- thiophene adsorbed on 4H-SiC(0001), with one OH on each top Si atom, coverage 1.02 × 10¹⁴ cm⁻², molecular state: r2SCAN+rVV10 (remark: not checked against measurements; an idealized termination) adsorption energy (negative if bound) -0.42 eV
- PF5 adsorbed on hydroxylated α-Al2O3(0001), with 15.3 bridging OH per nm², coverage 0.73 per nm², intact: ωB97M-V//r2SCAN+rVV10 (remark: not checked against measurements; at best metastable, as a reacted form is lower in r2SCAN+rVV10; a bond of the surface opens) adsorption energy (negative if bound) -1.24 eV
- O<sub>2</sub> on amorphous HfO<sub>2</sub> bearing 6.7 nm⁻² F, coverage 0.84 × 10¹⁴ cm⁻², molecular state: rev-vdW-DF2//r2SCAN+rVV10 (remark: not checked against measurements; one small patch, and a learned potential made the glass; the surface is metastable, as it has a lower form) adsorption energy (negative if bound) -0.21 eV
- NbCl<sub>5</sub> on unpassivated C54-TiSi<sub>2</sub>(001), coverage 0.64 × 10¹⁴ cm⁻², molecular state: r2SCAN+rVV10 (remark: not checked against measurements; the thin slab distorts; the surface is metastable, as it has a lower form) adsorption energy (negative if bound) -5.80 eV
- Rh(hfac)(CO)2 adsorbed on Rh(211), hfac: hexafluoroacetylacetonate: r2SCAN+rVV10//rev-vdW-DF2 (remark: the same calculation in rev-vdW-DF2 missed its lab check; the slab's lower magnetic state isn't used) adsorption energy (negative if bound) -4.66 eV, formation energy (against Rh(s), CH4(g), H2O(g), HF(g) and H2(g)) 10.75 eV
- trisilylamine adsorbed on Si0.5Ge0.5(100)-(2×1), with one Cl on each dimer atom, coverage 0.82 × 10¹⁴ cm⁻², molecular state: rev-vdW-DF2//r2SCAN+rVV10 (remark: not checked against measurements; one random arrangement of the alloy; at best metastable, as a reacted form is lower in r2SCAN+rVV10) adsorption energy (negative if bound) -0.31 eV
- atomic N adsorbed on hydroxylated bixbyite In2O3(111), with 3.4 bridging OH per nm², adsorbate surface density 0.56 × 10¹⁸ m⁻²: rev-vdW-DF2//r2SCAN+rVV10 (remark: not checked against measurements; the gap nearly closes, so it's sensitive to the cell and method; a bond of the surface opens) adsorption energy (negative if bound) -2.39 eV, adsorption energy (against half a free N2 molecule) 2.76 eV
- N2H4 adsorbed on β-Si3N4(0001) with 6.0 NH2 and 6.0 NH per nm², coverage 0.67 per nm², intact: rev-vdW-DF2//r2SCAN+rVV10 (remark: not checked against measurements) adsorption energy (negative if bound) -0.36 eV
- AlMe3 adsorbed on α-cristobalite SiO2(101) with 4.9 OCH3 per nm², coverage 0.61 per nm², intact: HSE06-D3//r2SCAN+rVV10 (remark: not checked against measurements; counts from the monomer, though the vapour can be largely dimers; at best metastable, as a reacted form is lower in r2SCAN+rVV10) adsorption energy (negative if bound) -0.99 eV
- SiCl4 adsorbed on bare β-Ga2O3(010), coverage 0.73 per nm², intact: RPA@PBEsol//r2SCAN+rVV10 (remark: not checked against measurements; the surface is metastable, as it has a lower form; at best metastable, as a reacted form is lower in r2SCAN+rVV10) adsorption energy (negative if bound) -1.72 eV
- HCl adsorbed on fluorinated MgO(111), with 13.1 bridging F per nm², coverage 1.09 × 10¹⁴ cm⁻², molecular state: r2SCAN+rVV10 (remark: not checked against measurements) adsorption energy (negative if bound) -0.14 eV
- Al(C<sub>2</sub>H<sub>5</sub>)<sub>3</sub>* on Al/Sc-terminated Al<sub>3</sub>Sc(111) with Sc* preadsorbed at 10.3 nm⁻², periodic surface cell of 1.16 square nanometres: r2SCAN+rVV10//rev-vdW-DF2 (remark: the same calculation in rev-vdW-DF2 missed its lab check on clean surfaces; the surface itself rearranges) adsorption energy (negative if bound) -3.29 eV, change in adsorption energy from the clean surface (positive if weaker) -1.83 eV